DFT (PBEsol) predicts that rhombohedral AcRhH₆ (space group R3̄m, rhombohedral) has a C33 of 99.68 GPa, a C44 of 41.46 GPa, a ν_VRH of 0.230, a speed of sound (longitudinal, polycrystalline) of 4.141 km/s, a vt (polycrystal) of 2.452 km/s and an elastic-constant Debye temperature TD of 380.0 K.
HSE06 hybrid DFT predicts that tetragonal Sr₂CaInC (space group P4/mmm, tetragonal) has a C33 of 75.80 GPa, a C44 of 13.84 GPa, a ν_VRH of 0.288, a speed of sound (longitudinal, polycrystalline) of 3.891 km/s, a vt (polycrystal) of 2.122 km/s and an elastic-constant Debye temperature TD of 224.6 K.